Calculated properties

| Compound | Space group | System | expt. | Functional | Calculated bandgap energy [eV] |
|---|---|---|---|---|---|
| AlN | F-43m | -2% uniaxial strain along [110] | unstrained AlN (zinc blende, F-43m): band gap 5.34 eV (indirect) | GW (G₀W₀@HSE06) | 5.2 |